Simulation summary

At the r2SCAN+rVV10 level, CuFeCl6 [P2/m] shows a calculated density of 3.07 g cm⁻³, an energy relative to competing phases of 31 meV/atom and an E_coh of 2.99 eV per atom.
At the DFT-r2SCAN level, NaBF4 [I-4] shows a calculated density of 1.40 g cm⁻³ and an E_coh of 4.91 eV per atom. When NaBF4 (orthorhombic, Cmcm) is measured, the density is 2.47 g/cm³.
According to r2SCAN+U, MoSi2O5(PO4) [Ccc2] has a calculated density of 3.23 g cm⁻³ and an energy relative to competing phases of 44 meV/atom.
At the r2SCAN+D4 level, HP2O2F3 [P-1] shows a calculated density of 2.16 g cm⁻³ and an energy relative to competing phases of 112 meV/atom.
At the DFT-r2SCAN level, Na2MnP2 [Ibam] shows a calculated density of 2.57 g cm⁻³, an energy relative to competing phases of 164 meV/atom, an E_coh of 2.90 eV per atom and a density of states at the Fermi level of 0.45 per eV per atom.
According to DFT-PBE, La2MgGe2 [P4/mbm] has a calculated density of 5.67 g cm⁻³, an energy relative to competing phases of -46 meV/atom, an E_coh of 4.25 eV per atom and a density of states at the Fermi level of 0.42 per eV per atom.
At the DFT-r2SCAN level, Ba3Cr2S6 [R-3m] shows a calculated density of 4.18 g cm⁻³, an energy relative to competing phases of 103 meV/atom and an E_coh of 4.52 eV per atom.
At the DFT-r2SCAN level, KCuS [Pnma] shows a calculated density of 2.54 g cm⁻³, an energy relative to competing phases of -7 meV/atom and an E_coh of 3.43 eV per atom.
At the r2SCAN+rVV10 level, MgAlSe2Br [P3m1] shows a calculated density of 3.90 g cm⁻³, an energy relative to competing phases of 12 meV/atom and an E_coh of 3.80 eV per atom.
According to DFT-r2SCAN, Ba2InHO3 [Immm] has a calculated density of 6.33 g cm⁻³ and an energy relative to competing phases of 26 meV/atom.
At the DFT-r2SCAN level, CaMnSb2 [P4/nmm] shows a calculated density of 5.38 g cm⁻³, an E_coh of 3.30 eV per atom and a density of states at the Fermi level of 0.165 per eV per atom. Experimentally, CaMnSb2 (SrZnSb2 type, Pnma) has a density of 5.43 g/cm³ (single crystal, X-ray density, X-ray diffraction).
At the r2SCAN+rVV10 level, Hg2TeBr6 [P1] shows a calculated density of 5.76 g cm⁻³, an energy relative to competing phases of 71 meV/atom and an E_coh of 1.84 eV per atom.
According to DFT-PBE, NaCl-type ruthenium monohydride has a calculated density of 10.62 g cm⁻³, an energy relative to competing phases of 128 meV/atom, an E_coh of 4.39 eV per atom and a density of states at the Fermi level of 0.58 per eV per atom.
At the DFT-r2SCAN level, TiSi2S4Cl3 [Pmma] shows a calculated density of 1.64 g cm⁻³, an energy relative to competing phases of 25 meV/atom and an E_coh of 4.19 eV per atom.
At the DFT-r2SCAN level, UFeAl [Cmcm] shows a calculated density of 10.63 g cm⁻³, an energy relative to competing phases of 76 meV/atom, an E_coh of 4.72 eV per atom and a density of states at the Fermi level of 1.00 per eV per atom.
According to r2SCAN+U+rVV10, Cs2CoVCl6 [Pmma] has a calculated density of 3.67 g cm⁻³ and an energy relative to competing phases of 0 meV/atom.